First-principles data

* SrMg2FeH8 (P-3m1): DFT-r2SCAN zz component of the Sr electric-field-gradient tensor in its principal axis system -3.42 ×10²¹ V/m², quadrupole asymmetry parameter for strontium 0.00, magnitude of C_Q(Sr) 25.3 MHz, position of the highest-frequency peak in the strontium NQR spectrum 4.21 MHz, zz component of the Mg electric-field-gradient tensor in its principal axis system -0.41 ×10²¹ V/m², quadrupole asymmetry parameter for magnesium 0.00